V_O with 2 added H near the m-HfO2(001)/a-SiO2 interface (depth in a-SiO2 = 6.2 Å, relative to interface 1) was studied in TASK (remark: one site in one model; one charge is only metastable; its depth differs with its charge; the same calculation in HSE06 missed its lab check), where its transition level above valence band of monoclinic HfO2 (+1/0) equals -0.33 eV.